Simulation summary

Calculations on an unsupported 6-cation-layer HfO2 (010) slab cleaved from the monoclinic P21/c phase (surface loading of 2 NH3 for every 26 Å² of each face) with HSE06 on r²SCAN+rVV10 geometries (remark: not checked against measurements; sensitive to the arrangement of H; the k-mesh can miss a band edge) yield a two-surface average ionization energy (IE) of 5.25 eV, an Eea averaged over the two sides of 0.67 eV and a calculated band gap Eg (counting any surface states) of 4.6 eV.

With r²SCAN+rVV10, we obtain for a freestanding (001)-oriented antipolar Pbca Hf0.5Zr0.5O2 thin film with a thickness of 6 cation layers (indexed on a 10.0 × 5.2 × 5.1 Å cell, Hf and Zr in alternate planes, in-plane lattice relaxed, with areas as cut, bare) (remark: the same calculation in HSE06 missed its lab check; the k-mesh can miss a band edge) a depth of the bulk valence band maximum below the average of the two surface vacuum levels of 7.30 eV.

Calculations on a vacuum-separated ZrO2 (011) slab containing 6 cation planes and constructed from the non-centrosymmetric orthorhombic structure (space group Pca2_1) (P ∥ c, 1×2 cell, 1 O²⁻ moved (P− face → P+ face) per 76 Å²) with r²SCAN+rVV10 (remark: not checked against measurements; the k-mesh can miss a band edge) yield an ionisation energy EI on the P+ side of 6.20 eV, an ionization energy of the negative polar surface of 5.90 eV, an electron affinity (EA) on the face with positive polarisation charge of 2.32 eV, an electron affinity E_vac − EC on the side with negative bound polarization charge of 2.02 eV and a calculated band gap Eg (counting any surface states) of 3.9 eV.